formula	functional	remark	result
S diffusion along the symmetrical [1-10] tilt boundary (Σ = 3, (112) boundary plane) in face-centred cubic Ir	PBEsol	the same calculation in r2SCAN missed its lab check	relative energy of substitutional S, referenced to the most stable S state there 0.00 eV; substitutional sulfur–iridium vacancy pair energy relative to the most stable sulfur state there 0.91 eV; relative energy of the S interstitial or interstitialcy, referenced to the most stable S state there 0.58 eV
S diffusion in bulk hcp Ru	RPBE	the same calculation in r2SCAN missed its lab check	relative energy of substitutional S, referenced to the most stable S state there 0.00 eV; substitutional sulfur–ruthenium vacancy pair energy relative to the most stable sulfur state there 1.69 eV; relative energy of the S interstitial or interstitialcy, referenced to the most stable S state there 1.91 eV